Simulation summary

With DFT-r2SCAN, we obtain for Sr5Pt2Ga5 in C2/m an avg. Bader vol. (Sr) of 21.2 Å³, an avg. Bader vol. (Pt) of 32.4 Å³ and an avg. Bader vol. (Ga) of 32.5 Å³.
With r2SCAN+rVV10, we obtain for PbFCl-type CeOBr an avg. Bader vol. (Ce) of 18.6 Å³, an avg. Bader vol. (O) of 12.6 Å³ and an avg. Bader vol. (Br) of 30.8 Å³.
Calculations on Zr2MnPd in P4/mmm, #123 with DFT-r2SCAN yield an avg. Bader vol. (Zr) of 16.3 Å³, an avg. Bader vol. (Mn) of 19.5 Å³ and an avg. Bader vol. (Pd) of 22.3 Å³.
Calculations on YFe4As12 in Im-3, #204 with DFT-r2SCAN yield an avg. Bader vol. (Y) of 15.0 Å³, an avg. Bader vol. (Fe) of 11.1 Å³ and an avg. Bader vol. (As) of 18.7 Å³.
Calculations on Ba3Ca2Mg7 in R-3m, #166 with DFT-r2SCAN yield an avg. Bader vol. (Ba) of 35.7 Å³, an avg. Bader vol. (Ca) of 20.5 Å³ and an avg. Bader vol. (Mg) of 39.4 Å³.
Calculations on Li3Co9O16 in P1, #1 with r2SCAN+U yield an avg. Bader vol. (Li) of 3.0 Å³, an avg. Bader vol. (Co) of 7.4 Å³ and an avg. Bader vol. (O) of 11.3 Å³.
With DFT-r2SCAN, we obtain for Cu2InAlSe4 in I-4, #82 an avg. Bader vol. (Cu) of 15.5 Å³, an avg. Bader vol. (In) of 20.7 Å³, an avg. Bader vol. (Al) of 6.6 Å³ and an avg. Bader vol. (Se) of 31.5 Å³.
Calculations on Na9GdGe4S12 in C2 with DFT-r2SCAN yield an avg. Bader vol. (Na) of 9.7 Å³, an avg. Bader vol. (Gd) of 17.0 Å³, an avg. Bader vol. (Ge) of 14.5 Å³ and an avg. Bader vol. (S) of 35.0 Å³.